First-principles data

[r2SCAN with half a core hole] am-InGaZnO4, O atom (neighbours Ga at 1.91 Å (which has 4 O), Ga at 1.94 Å (4 O), In at 2.20 Å (5 O), Zn at 2.24 Å (4 O); 3.59 Å from the defect) at an O vacancy (charge 0; the missing O was bonded to 1 In, 1 Ga and 2 Zn; nearest metals Ga at 1.7 Å, Zn at 1.8 Å, Zn at 2.3 Å, In at 2.4 Å and Zn at 3.2 Å), smeared by 1 eV, energy axis anchored to the peak position measured for ZnO (remark: such values missed their lab check; a learned potential made the glass): photon energy at which the O K-edge absorption cross section first reaches 0.25 Mb = 532.76 eV, normalized first moment of the O K-edge XAS spectrum over 528–548 eV = 538.76 eV, position of the 1st of 3 absorption peaks at the O K edge = 534.7 eV, energy of the 2nd of 3 maxima in the oxygen K-edge X-ray absorption spectrum = 538.4 eV, energy of the 3rd of 3 peaks in the O K-edge XAS spectrum = 545.0 eV
[LAK with a full core hole on r2SCAN geometries] a-InGaO (In:Ga = 3:1), O atom (neighbours Ga at 1.83 Å (which has 4 O), In at 2.12 Å (5 O), In at 2.14 Å (6 O); 3.62 Å from the defect) at an O vacancy (charge 0; the missing O was bonded to 2 In and 1 Ga; nearest metals Ga at 1.6 Å, In at 2.0 Å, In at 2.6 Å, In at 2.9 Å and In at 3.7 Å), smeared by 1 eV, energy axis anchored to the peak position measured for ZnO (remark: such values missed their lab check; a learned potential made the glass): photon energy at which the O K-edge absorption cross section first reaches 0.25 Mb = 531.93 eV, normalized first moment of the O K-edge XAS spectrum over 528–548 eV = 538.32 eV, position of the 1st of 2 absorption peaks at the O K edge = 533.9 eV, energy of the 2nd of 2 maxima in the oxygen K-edge X-ray absorption spectrum = 536.6 eV
[LAK with a full core hole on r2SCAN geometries] a-InZnO (In:Zn = 1:3), O atom (neighbours Zn at 1.95 Å (which has 4 O), Zn at 2.07 Å (4 O), Zn at 2.08 Å (4 O), In at 2.11 Å (5 O); 2.44 Å from the defect) at an O vacancy (charge 0; the missing O was bonded to 3 In and 1 Zn; nearest metals In at 2.0 Å, In at 2.0 Å, In at 2.7 Å, Zn at 2.7 Å and Zn at 2.9 Å), smeared by 1 eV, energy axis anchored to the peak position measured for ZnO (remark: such values missed their lab check; a learned potential made the glass; it may ionize in a larger cell): photon energy at which the O K-edge absorption cross section first reaches 0.25 Mb = 531.97 eV, normalized first moment of the O K-edge XAS spectrum over 528–548 eV = 538.18 eV, position of the 1st of 2 absorption peaks at the O K edge = 534.0 eV, energy of the 2nd of 2 maxima in the oxygen K-edge X-ray absorption spectrum = 546.4 eV
[LAK with a full core hole on r2SCAN geometries] amorphous In-Ga-Zn oxide (In:Ga:Zn = 2:2:1), mean spectrum of 8 random O atoms, defect-free, quenched sample 1, 1 eV broadening, energy scale calibrated to ZnO's measured peak (remark: such values missed their lab check; a learned potential made the glass): photon energy at which the O K-edge absorption cross section first reaches 0.25 Mb = 531.95 eV, normalized first moment of the O K-edge XAS spectrum over 528–548 eV = 538.33 eV, position of the 1st of 2 absorption peaks at the O K edge = 533.9 eV, energy of the 2nd of 2 maxima in the oxygen K-edge X-ray absorption spectrum = 536.7 eV
[r2SCAN with half a core hole] am-In2O3, O atom (neighbours In at 2.11 Å (which has 5 O), In at 2.13 Å (6 O), In at 2.16 Å (6 O), In at 2.44 Å (5 O)), defect-free, melt-quenched sample 4, broadened by 1 eV, energy scale aligned to the experimental peak of ZnO (remark: such values missed their lab check; a learned potential made the glass): photon energy at which the O K-edge absorption cross section first reaches 0.25 Mb = 531.48 eV, normalized first moment of the O K-edge XAS spectrum over 528–548 eV = 538.45 eV, position of the 1st of 2 absorption peaks at the O K edge = 533.5 eV, energy of the 2nd of 2 maxima in the oxygen K-edge X-ray absorption spectrum = 540.1 eV
[r2SCAN with half a core hole] a-InZnO (In:Zn = 1:1), O atom (neighbours In at 2.09 Å (which has 5 O), In at 2.19 Å (6 O), In at 2.28 Å (6 O), In at 2.34 Å (5 O); 2.37 Å from the defect) at an O vacancy (charge +2; the missing O was bonded to 3 In and 1 Zn; nearest metals Zn at 2.1 Å, In at 2.2 Å, In at 2.5 Å, In at 2.7 Å and Zn at 3.4 Å), smeared by 1 eV, energy axis anchored to the peak position measured for ZnO (remark: such values missed their lab check; a learned potential made the glass): photon energy at which the O K-edge absorption cross section first reaches 0.25 Mb = 531.04 eV, normalized first moment of the O K-edge XAS spectrum over 528–548 eV = 538.24 eV, position of the 1st of 3 absorption peaks at the O K edge = 533.5 eV, energy of the 2nd of 3 maxima in the oxygen K-edge X-ray absorption spectrum = 539.0 eV, energy of the 3rd of 3 peaks in the O K-edge XAS spectrum = 545.1 eV
[LAK with a full core hole on r2SCAN geometries] amorphous In-Ga-Zn-O (In:Ga:Zn = 2:1:2), O atom (of a hydroxyl; neighbours Zn at 1.92 Å (which has 4 O), In at 2.18 Å (5 O); H at 0.990 Å; 0.99 Å from the defect) at interstitial H (charge +1; as a hydroxyl; nearest metals Zn at 2.4 Å, In at 2.5 Å, Ga at 2.5 Å, Ga at 2.5 Å and Zn at 2.6 Å), smeared by 1 eV, energy axis anchored to the peak position measured for ZnO (remark: such values missed their lab check; a learned potential made the glass): photon energy at which the O K-edge absorption cross section first reaches 0.25 Mb = 533.82 eV, normalized first moment of the O K-edge XAS spectrum over 528–548 eV = 539.20 eV, energy position E_max of the only O K-edge XAS maximum = 537.7 eV
[r2SCAN with a full core hole] amorphous In-Ga-Zn-O (In:Ga:Zn = 1:1:2), O atom (neighbours Ga at 1.81 Å (which has 4 O), Zn at 1.93 Å (5 O), Zn at 2.00 Å (4 O)), defect-free, melt-quenched sample 3, broadened by 1 eV, energy scale aligned to the experimental peak of ZnO (remark: such values missed their lab check; a learned potential made the glass): photon energy at which the O K-edge absorption cross section first reaches 0.25 Mb = 532.14 eV, normalized first moment of the O K-edge XAS spectrum over 528–548 eV = 538.36 eV, position of the 1st of 2 absorption peaks at the O K edge = 535.6 eV, energy of the 2nd of 2 maxima in the oxygen K-edge X-ray absorption spectrum = 541.1 eV